Simulation summary

Formula, Symmetry, System, Theory, Remark, Result
amorphous In-Ga-Zn-O (In:Ga:Zn = 2:1:2), -, "O atom (neighbours Ga at 1.84 Å (which has 4 O), Zn at 2.02 Å (5 O), Zn at 2.04 Å (4 O); 2.44 Å from the defect) at interstitial H (charge -1; as H on metal; nearest metals Zn at 1.7 Å, Ga at 2.0 Å, Zn at 2.0 Å, Ga at 3.1 Å and Zn at 3.2 Å)", r²SCAN, "not checked against measurements; a learned potential made the glass; usually not the lowest form at this charge; without the cell's charged background, about 0.2 eV higher per unit of positive charge; with the core hole its sign may differ", "initial-state O 1s binding energy relative to the average for oxygen in the defect-free film -0.55 eV; O 1s BE shift (initial state only, same atom, defective minus pristine) -0.60 eV"
monoclinic HfO2, P21/c, "W on Hf's site next to interstitial H, charge +1, spin 1, about C1 symmetry, nucleus: W with 7 O at 2.01 to 2.19 Å, part of the defect and with the most spin", PBEsol on HSE06 geometries, "transition-metal guests' couplings missed their lab check; much of the isotropic part may be the PAW potential's error; the PAW potential made test molecules' isotropic parts too large; the orbital term is left out, and may be large; the isotropic part lacks core polarization", ¹⁸³W Fermi contact coupling a_iso -110 MHz
amorphous SnO2 network, -, "reaction Sn-O + NH3 → Sn-NH2 + H-O of one molecule with one Sn-O bond, initial state with the molecule next to one typical site: 2.07 Å bond, target Sn with 5 O neighbors, leaving O with 3 Sn neighbors, angles to the bond 113° and 128°", r2SCAN+rVV10, a learned potential made the glass; other bonds change too, interatomic distance from the attacked Sn center to the leaving-group O 2.04 Å; interatomic distance from the attacked Sn center to the N of the reacting molecule 3.47 Å; d(N_molecule–H_transferred) 1.03 Å; leaving O–transferred H separation 2.91 Å
Co(EtCp)2 adsorbed on Si-terminated CoSi2(111) precovered with 16.1 Si per nm², -, surface cell area 1.49 nm², optB88-vdW//rev-vdW-DF2, "the same calculation in rev-vdW-DF2 missed its lab check on clean surfaces; includes a transfer of charge that depends on the cell, and is probably overstated; it binds differently on the clean surface", "change in adsorbate binding energy from the clean surface (positive = weakened, negative = strengthened) 0.10 eV"